Simulation summary

At the r2SCAN+D3(BJ)-ATM level, Y substituting for Nb in Sr2AlNbO6 (space group Fm-3m) (1 in 4) (remark: doubtful: the moment doesn't fit the electron count, so bands are partly filled on this k-mesh) shows a M_tot per cell of 1.342 μB and a maximum atom-resolved spin moment of 0.109 μB.